DFT results

| formula | space group | case | method | result |
|---|---|---|---|---|
| MnNiGe | P63/mmc | spins up-up-down-down | DFT-PBEsol | mean nearest-neighbour (NN) spacing 2.404 Å |
| ScAlN2 | C2/m | on the lattice of GaAlN2 | DFT-PBEsol | mean nearest-neighbour (NN) spacing 2.028 Å; average Sc-site bond length (6 nearest neighbors) 2.108 Å |
| W3Nb | Cmcm | on the lattice of Ta3Nb | DFT (r2SCAN) | mean nearest-neighbour (NN) spacing 2.847 Å; average W-site bond length (8 nearest neighbors) 2.862 Å |
| Pt4NiHg | P4/mmm | on the lattice of Pt4NiZn | DFT-PBEsol | mean nearest-neighbour (NN) spacing 2.620 Å; average Hg-site bond length (12 nearest neighbors) 2.795 Å |